Simulation summary

hexagonal MnFe3In4O12 (space group P-6m2) (pair: Fe Mn) was studied in a learned potential, where its energy cost of the most favorable two-atom site exchange from a machine learning interatomic potential, in cells relaxed by that potential and not by DFT equals -0.11 eV and its MLIP energy of the most stable alternative ordering relative to the crystal (smallest cells, or any cell if clearly below the crystal, relaxed with the MLIP but not DFT) equals -4 meV atom⁻¹.